Formula	Symmetry	Theory	Remark	Result	observed
LiCaBi	Pnma	r2SCAN+rVV10	-	calculated slope of the minimum direct gap vs. ln(V/V0) 3.18 eV; bulk modulus B 34.2 GPa	-
hexagonal MoS2	P-6m2, hexagonal	r2SCAN+rVV10	-	calculated slope of the minimum direct gap vs. ln(V/V0) -0.84 eV; bulk modulus B 29.7 GPa	MoS2 (P63/mmc): bulk modulus = 53.4 GPa
KHoP4O12	C2/c	DFT (r2SCAN)	4f levels left out	calculated slope of the minimum direct gap vs. ln(V/V0) -4.61 eV; bulk modulus B 38.3 GPa	-
orthorhombic Ca2BN2F	Pnma, orthorhombic	DFT (r2SCAN)	-	calculated slope of the minimum direct gap vs. ln(V/V0) -3.79 eV; bulk modulus B 84.3 GPa	-
tetragonal Ba2Fe2O5	P4/mmm, tetragonal	r2SCAN+U	-	calculated slope of the minimum direct gap vs. ln(V/V0) -1.37 eV; d ln μ/d ln V of the magnetic moment μ 0.12; bulk modulus B 125 GPa	-
ZrSi2O6	C2/c	DFT (r2SCAN)	-	calculated slope of the minimum direct gap vs. ln(V/V0) -2.85 eV; bulk modulus B 99.3 GPa	-
monoclinic ordered In0.5Ga1.5O3	Cm, monoclinic	DFT (r2SCAN)	-	calculated slope of the minimum direct gap vs. ln(V/V0) -4.35 eV; bulk modulus B 85.5 GPa	-
Gd3YO6	Cmc21	DFT (r2SCAN)	-	calculated slope of the minimum direct gap vs. ln(V/V0) 0.45 eV; d ln μ/d ln V of the magnetic moment μ 0.02; bulk modulus B 132 GPa	-
orthorhombic Ag3VF8	C222, orthorhombic	DFT (r2SCAN)	-	calculated slope of the minimum direct gap vs. ln(V/V0) 3.22 eV; d ln μ/d ln V of the magnetic moment μ -2.97; bulk modulus B 15.4 GPa	-
monoclinic Tl2Pt5S6	P2_1/c, monoclinic	DFT (r2SCAN)	-	calculated slope of the minimum direct gap vs. ln(V/V0) -0.84 eV; bulk modulus B 71.0 GPa	-
Zn2VIO7	Pc	DFT (r2SCAN)	-	calculated slope of the minimum direct gap vs. ln(V/V0) 1.24 eV; bulk modulus B 76.9 GPa	-
NiTe6O13	R-3	r2SCAN+U	-	calculated slope of the minimum direct gap vs. ln(V/V0) 0.29 eV; d ln μ/d ln V of the magnetic moment μ 0.01; bulk modulus B 50.6 GPa	-